Computed values

formula, space group, theory, remark, result, experiment
cubic Yb (100) on tetragonal BaMoO4 (001), -, r2SCAN+rVV10, -, shortest distance across 2.20 Å; interface dipole -0.162 eV, -
Fd-3m Y2Ti2O7(100) on I222 Ag2BaSnS4(001), -, r2SCAN+rVV10, -, work of separation 0.873 J/m²; shortest distance across 2.54 Å; interface dipole -0.205 eV, -
ZnTe (001) with a Pt2Ge overlayer, -, r2SCAN with HSE06 band edges, this method failed a lab check: a barrier's change between two contacts on one III–V crystal; this method failed a lab check: a barrier's change between two nitrides or other such compounds on Si or Ge, electron barrier 1.26 eV; hole barrier 0.700 eV, -
"orthorhombic BaPd (010) deposited on orthorhombic SrY2O4 (100), coincidence cell 3", -, r2SCAN+rVV10 with HSE06 band edges, this method failed a lab check: a barrier's change between two metals on one substrate, electron barrier 1.24 eV; hole barrier 4.06 eV, -
"Fddd TiGe2(001) on Pm-3m ScAl3(111), fit 2", -, r2SCAN+rVV10, -, work of separation 2.69 J/m²; shortest distance across 2.68 Å; contact potential -0.0962 eV, -
orthorhombic SnS (100) on hexagonal MoSe2 (0001), -, r2SCAN+rVV10 with HSE06 band edges, -, valence offset (film less substrate) 0.499 eV; conduction offset (film less substrate) 0.326 eV, -
orthorhombic Ag3Sn (100) on cubic InSb (110), -, r2SCAN+rVV10, this method failed a lab check: work of separation, work of separation 0.835 J/m², -
I41/amd ZrSiO4(100) on P-3m1 La2O3(0001), -, r2SCAN+rVV10 with HSE06 band edges, -, valence offset (film less substrate) -1.04 eV; conduction offset (film less substrate) 0.179 eV, -
cubic Al (111) on orthorhombic SrCaSn (001), -, r2SCAN+rVV10, this method failed a lab check: work of separation, work of separation 1.14 J/m², -
InAlN2, Pna2_1, HSE06, -, calculated band gap 2.78 eV, "Al0.5In0.5N (alloy, wurtzite, P63mc): optical gap 2.56 eV (film, sputtered on sapphire, degenerate n-type 10^20-10^21 cm-3, Burstein-Moss shifted)"
BP (110) with a LaSi2 overlayer, -, r²SCAN, -, interface energy 0.977 J/m², -
cubic CoGa (110) on cubic BN (110), -, r2SCAN+rVV10, this method failed a lab check: work of separation, work of separation 1.46 J/m², -
"BaTiO3/Ba0.5Sr0.5Hf0.25Ti0.75O3, coherently strained to (001)-oriented KNbO3", -, a dielectric-dependent hybrid + spin-orbit coupling, -, hole barrier from the first layer into the second 0.293 eV; calculated first layer's gap 3.18 eV; calculated second layer's gap 3.50 eV, -
CsLaCdSe3, Cmcm, DD-r2SCANH with spin-orbit coupling, -, calculated band gap 3.60 eV, -
trigonal CaMg2Sb2 (0001) on cubic BaO (100), -, r2SCAN+rVV10 with HSE06 band edges, -, valence offset (film less substrate) 2.75 eV; conduction offset (film less substrate) 0.701 eV, -
monoclinic As2Se3 (010) on cubic Sr3BiN (110), -, r2SCAN+rVV10, -, work of separation 0.946 J/m²; shortest distance across 1.75 Å; interface dipole 2.25 eV, -
P6/mmm ZrB2(10-11) on Cmcm CaSO4(001), -, r2SCAN+rVV10, this method failed a lab check: work of separation, work of separation 0.700 J/m², -
tetragonal HfGeO4 (001) on cubic BaS (100), -, r2SCAN+rVV10 with HSE06 band edges, -, valence offset (film less substrate) -2.73 eV; conduction offset (film less substrate) 0.452 eV, -
"R3m MoS2(0001) on P42/mnm SnO2(100), fit 2", -, r2SCAN+rVV10 with HSE06 band edges, -, valence offset (film less substrate) 3.02 eV; conduction offset (film less substrate) 1.58 eV, -
Fm-3m CaO(100) on P42/mnm MgF2(100), -, r2SCAN+rVV10, -, work of separation 0.366 J/m²; shortest distance across 2.05 Å; interface dipole -1.34 eV, -
tetragonal W2B (211) on tetragonal InGaAs2 (100) [zincblende (110)], -, r2SCAN+rVV10, this method failed a lab check: work of separation, work of separation 2.21 J/m², -
cubic SiGe (110) on tetragonal Dy2O2Te (103), -, r2SCAN+rVV10 with HSE06 band edges, 4f levels left out, valence offset (film less substrate) 0.988 eV; conduction offset (film less substrate) 0.329 eV, -
Fm-3m Au(110) on F-43m TiPtGe(110), -, r2SCAN+rVV10, this method failed a lab check: work of separation, work of separation 2.82 J/m², -
monoclinic AlNbO4 (110) on orthorhombic RuSb2 (010), -, r2SCAN+rVV10 with HSE06 band edges, -, valence offset (film less substrate) -2.66 eV; conduction offset (film less substrate) 1.94 eV, -
tetragonal Sr4P2O (001) on cubic InSb (110), -, r2SCAN+rVV10 with HSE06 band edges, -, valence offset (film less substrate) -0.525 eV, -
cubic Ag (111) on cubic K2Pt (111), -, r2SCAN+rVV10, -, shortest distance across 2.63 Å; interface dipole 3.11 eV, -
orthorhombic CsS (101) on cubic CdS (110), -, r2SCAN+rVV10 with HSE06 band edges, -, valence offset (film less substrate) 0.612 eV; conduction offset (film less substrate) 1.21 eV, -
Fe3Co3Si2, R3m, r²SCAN, -, bulk modulus 241 GPa, -
MoTe2/ZrSSe heterobilayer, -, r2SCAN+rVV10, "unreliable, as it has next to no gap", binding energy 15.9 meV/Å²; spacing 3.63 Å; interface dipole -0.207 eV, -
hexagonal Ru (10-11) deposited on cubic BAs (110), -, r2SCAN+rVV10 with HSE06 band edges, this method failed a lab check: a barrier's change between two metals on one substrate, electron barrier 1.24 eV; hole barrier 0.511 eV, -
BiITe/PtTeS heterobilayer, -, r2SCAN+rVV10 with HSE06 band edges, -, electron barrier from the lower sheet into the upper 0.403 eV, -
cubic ZrC (100) deposited on cubic Cs2ZrCl6 (100), -, r2SCAN+rVV10 with HSE06 band edges, this method failed a lab check: a barrier's change between two metals on one substrate, electron barrier 1.20 eV; hole barrier 3.72 eV, -